Simulation summary

1. Ba3Sn2O5S2 (space group #199): r²SCAN+rVV10 calculated bandgap energy 1.33 eV
2. dimanganese silicate (Mn2SiO4) (space group #227), temperature: 300: Boltzmann equation in r²SCAN+U (remark: without scattering by spins) orientation-averaged phonon thermal conductivity at room temperature from r²SCAN+U Boltzmann transport calculations 7.68 W/(m·K), smallest eigenvalue of the κ_lat tensor (r2SCAN+U, T = 300 K) 7.70 W/(m·K), ratio of maximum to minimum directional lattice thermal conductivity at room temperature from the Boltzmann transport equation with r2SCAN+U 1.00